Calculated properties

unfunctionalized MgO(100), ordered monolayer of the carboxylic acid C11H5F17O2 (R-COOH → RCOO* + H*, R = 1H,1H,2H,2H-perfluorodecyl, H* on a surface anion), molecular coverage 2.84 nm⁻², 1 per periodic cell
functional: r2SCAN+rVV10 on rev-vdW-DF2 geometries
remark: not checked against measurements
energy of reaction per attached molecule starting from the unfunctionalised substrate and the gas (negative if downhill): -2.33 eV

V_O + N near the interface of a-La2O3 on a-SiO2, distance from interface 1 into the amorphous La2O3: 0.5 Å
functional: HISS
remark: one site in one model; a nearby site is lower; a lower state of another sort isn't counted; a lower structure may be missing; includes a wider rearrangement of the stack; not checked against measurements
E_bind of N (isolated-atom reference, positive = stable against loss of the atom), same charge +2 with and without the atom: 5.56 eV
binding energy of N relative to a free N atom (positive if bound), Fermi level at the VBM of amorphous La2O3: 6.11 eV

Mo (molybdenum) in Im-3m, Mn_Mo-C_i pair, supercell of 108 sites, pair distance 1.85 Å, 4 shared host neighbours, C with 5 neighbouring Mo
functional: r2SCAN meta-GGA
remark: not checked against measurements; the functionals find different magnetic states; this functional magnetizes the host in some of these cells, perhaps spuriously; the interaction reaches far, so further shells and periodic images may matter
binding energy E_b (positive values indicate an attractive interaction): 0.744 eV

indium zinc oxide (amorphous, 1 In per 1 Zn), O atom (bonded to 3 In and 1 Zn; 3.19 Å from the defect) at interstitial H (charge +1; as a hydroxyl; nearest metals In at 2.4 Å, Zn at 2.4 Å, In at 2.7 Å, Zn at 2.7 Å and In at 2.7 Å)
functional: r2SCAN meta-GGA
remark: such values missed their lab check; a learned potential made the glass
NQCC C_Q for ¹⁷O: -2.94 MHz
η_Q: 0.87

gas-phase oxygen transfer MoCp(CO)(NO) + N2O → MoOCp(CO)(NO) + N2
functional: ωB97X-D3(BJ)
N–O bond length (reacting bond, second reactant): 1.18 angstrom
Mayer bond order (MBO) of the reactive N–O bond in the second reactant: 1.74
Hirshfeld charge q(N) at the reaction centre of the second reactant: 0.22 e

bare (0001) face of beta-Si3N4, C atom (bonded to H and 2 C, and to N of the surface) of intact adsorbed Ru(EtCp)2, surface coverage 0.67 nm⁻²
functional: PBEsol ΔSCF on r2SCAN+rVV10 geometries
remark: its lab check passed, but had no case like this; the surface is metastable, as it has a lower form; partly dissociated, with a bond stretched by over 18%
C 1s BE (vs. E_vac of the adsorbate-free surface, one-point calibration to experiment): 291.32 eV

GaN(0001), with NH2 on three in four of the top Ga atoms and NH3 on the rest, etch step *Ga + *NH2 + HF(g) + HF(g) → *Ga-F + HF(g) + NH3(g) (HF turning NH2 into NH3, with a second HF as the proton's relay), 1.05 nm² cell
functional: r2SCAN+rVV10
remark: not checked against measurements; the polar slab has an unscreened field
reaction energy from the separated reactants to the separated products: -1.29 eV
most favorable ΔE_r among the sites examined, with reactants and products both at infinite separation: -1.29 eV
reaction energy from the separated reactants to the adsorbed products, before desorption: -0.74 eV

TiO2:In,Sb (α-PbO2 type, 1 In_Ti + 1 Sb_Ti per 16 f.u.), most stable arrangement identified, cell fully relaxed at 0 GPa
functional: HSE06 on r2SCAN+rVV10 geometries
remark: the same calculation in r2SCAN+rVV10 missed its lab check; the rutile cell can't hold a distortion that may lower it; these methods wrongly put other TiO2 phases below rutile; the α-PbO2-type cell's phonons weren't tested
relative energy (rutile = 0): -10.0 meV per formula unit

tetragonal lead(II) titanate in P4mm, point defect C_O, Wyckoff 2c, CN = 2 (Ti), d_avg = 1.97 Å
functional: r2SCAN with HSE06 band edges
q_max (stable charge states): 6 e

interstitial O near the interface of amorphous HfO2 on amorphous InGaZn4O7, 4.0 Å into the amorphous InGaZn4O7 from interface 2, bonded to 1 O at charge +2, bonded to 4 Zn at charge -2
functional: HISS
remark: one site in one model; a metastable level in HSE06; the glass itself may hold the carrier; the same calculation in HSE06 missed its lab check
(0/-1) charge transition level above the VBM of amorphous InGaZn4O7: 2.70 eV

HfSi2 in Cmcm, (110) surface, C49 structure, axes c < a < b, 17.7 Å slab, cut between atomic planes 0.70 Å apart, with Si outermost on both sides, reconstructed in a cell of 3.64 × 15.05 Å, on one of the slab's two faces, for the Hf atom 0.76 Å below the outermost atom
functional: r2SCAN meta-GGA
remark: r2SCAN probably overstates the clean faces' magnetism; may depend on the slab's thickness; the slab may have begun to change phase, so it may depend on the thickness
partial charge from Bader analysis: 1.23 e
d_min(Hf-Si): 2.609 angstrom
local magnetic moment: 0.27 μB

isolated Pt adatom at the A step of stepped Ru(0001) (square microfacet)
functional: RPBE
remark: the same calculation in r2SCAN+rVV10 missed its lab check on barriers
diffusion barrier for hops on the terrace above the step: 0.274 eV
barrier to adatom hopping along the ascending step edge, on the lower terrace side: 0.690 eV
downhill hopping barrier across the step, from the upper edge: 0.544 eV
ES barrier for descent by hopping, E_saddle(step) − E_saddle(terrace): 0.126 eV
step-descent barrier by exchange, from the upper step edge: 0.764 eV
ES barrier for descent by exchange, E_saddle(step) − E_saddle(terrace): 0.346 eV